* SnGeSe₂ [Cm, #8]: revPBE (remark: without LO-TO splitting) top optical phonon 177 cm⁻¹
* Fe-Pd compound Fe₃Pd₂ [Fmmm, #69], keeping the Fe₃Co₂ lattice: PBEsol net moment 1.39 μB per atom
* Sc₃B₅As₈ [Pm, #6]: PBE volume 17.8 Å³ per atom
* WMo3Te8 [Imm2], -1% biaxial strain in the (010) plane: LDA hole mass (harmonic mean over directions) 0.667 m_e
* AgVTe2 [R-3m]: RPBE (remark: not the ground state) density of states within about 0.2 eV of the Fermi level 0.872 states/eV per atom, mean Fermi velocity 1.649 10⁵ m/s, spin polarisation near the Fermi level 90.90 %, largest spin moment on one atom 1.975 μB
* Pb₂HfZrO₆ (lead hafnium zirconium oxide) [Pmm2, #25]: MACE-MPA-0 (machine-learned potential) volume 14.9 Å³ per atom
* Pb₃ZrTi₂O₉ (lead zirconium titanium oxide) [Pm, #6]: PBEsol (remark: doubtful) longest distance from Ti to its first shell of neighbours 2.243 Å
* Ag3Cu3SnSb [Pmm2], +1% biaxial strain in the (001) plane: PBE density of states within about 0.2 eV of the Fermi level 0.216 states/eV per atom
* Ta₂MoC₃ (tantalum molybdenum carbide) [P3̄m1, #164]: PET-OMat-S (machine-learned potential) energy of formation -0.38 eV per atom
* WAlN₂ (tungsten aluminum nitride) [P3m1, #156], under biaxial strain of -1.2% in the (0001) plane: PW91 calculated band gap 0.00 eV
* calcium selenogallate [I4̄, #82]: PW91 elastic constant C13 21.51 GPa, elastic constant C33 23.40 GPa, elastic constant C44 15.85 GPa, Poisson's ratio (Hill average) 0.291, longitudinal speed of sound in a polycrystal 3.205 km/s, transverse speed of sound in a polycrystal 1.741 km/s
* NaLiC₂ (sodium lithium carbide) [Imm2, #44], under biaxial strain of +3% in the (010) plane: PBE+D4 calculated band gap 3.63 eV
* Sr-In-Ga compound SrInGa [Pnma, #62]: PBE+D3(BJ) energy of formation -0.49 eV per atom
* BaSrZn2O2S2 [Amm2], -2.25% biaxial strain in the (001) plane: r2SCAN+rVV10 hole mass (harmonic mean over directions) 0.678 m_e
* SmKO₂ (samarium potassium oxide) [P6₃/mmc, #194]: SevenNet-0 (machine-learned potential) energy of formation -2.47 eV per atom
* wurtzstannite CZTS: MACE-MPA-0 (machine-learned potential) energy relative to the I-4 structure 5.44 meV/atom